According to r2SCAN, an O atom (bonded to 4 In; 3.92 Å from the defect) at an O vacancy (charge 0; the missing O was bonded to 2 In and 1 Ga; nearest metals Ga at 1.2 Å, In at 1.8 Å, In at 2.6 Å, Ga at 3.3 Å and Zn at 3.6 Å) in low-density amorphous InGaZnO₄ (5.53 g/cm³) (remark: such values missed their lab check; a learned potential made the glass) has an electric quadrupole coupling constant C_Q of the O-17 nucleus of -1.89 MHz and a quadrupolar asymmetry of 0.49.